The reaction Hf(NMe2)4 → HfC8H24N4(H)* (in which the surface's O-H bond parts, with what it took from the surface in brackets; Hf(NMe2)4 = tetrakis(dimethylamido)hafnium) at a full inhibitor layer of FC6H4NH2 (bound by FC6H4NH2 + OH* → C6H5NF* + H2O; 3.3 per nm²) on amorphous HfO₂ film surface with an areal OH density of 6.7/nm² (1.19 nm² cell) was studied in r2SCAN+rVV10 (remark: one patch of a glass that a learned potential made), where its Bader partial charge on the reacting O atom in the transition-state structure equals -1.35 e, its Bader partial charge on the reacting H atom in the transition-state structure equals 0.56 e and its Bader partial charge on the reacting N atom in the transition-state structure equals -1.22 e.
The reaction [C8H17O3P]H* + Hf(NMe2)4 → [C8H17O3P]Hf(NMe2)3* + HNMe2 (Hf(NMe2)4 = tetrakis(dimethylamido)hafnium) at a full inhibitor layer of octylphosphonic acid (bound by OctPO3H2 + OH* → PC8H18O3* + H2O; 4.1 per nm²), less one molecule per cell, on amorphous SiO2 with 4.1 OH per nm² (1.45 nm² cell) was studied in r2SCAN+rVV10 (remark: an unconfirmed saddle; one patch of a glass that a learned potential made; the reference layer relaxed to a lower form; the slab has a lower form), where its Bader partial charge on the reacting O atom in the transition-state structure equals -1.43 e, its Bader partial charge on the reacting H atom in the transition-state structure equals 0.65 e, its Bader partial charge on the reacting Hf atom in the transition-state structure equals 2.40 e and its Bader partial charge on the reacting N atom in the transition-state structure equals -1.27 e.